When Tl2MgSnO6 in R3 is calculated with r²SCAN, the electron effective mass is 0.22 m_e. When double perovskite BiLaSr2O6 is calculated with r²SCAN, the electron effective mass is 0.65 m_e. When Na3InP2O8 in P21/c is calculated with r²SCAN, the electron effective mass is 0.53 m_e. When WNbBa2O6 in Fm-3m is calculated with r2SCAN+U, the electron effective mass is 0.70 m_e.